Simulation summary

PBEsol+U gives TiSnPb2O6 [Fm-3m] (-2.25% biaxial strain in the (001) plane) a calculated electronic band gap of 2.42 eV.
PET-MAD-S 1.6 (machine-learned potential) gives ordered Sc0.5Al0.5N [P4/mmm] a ΔEf of -1.67 eV/atom.